{"formula": "Ag(001)/NaCl(001)", "xc": "r2SCAN+rVV10", "film–substrate separation [Å]": 2.96}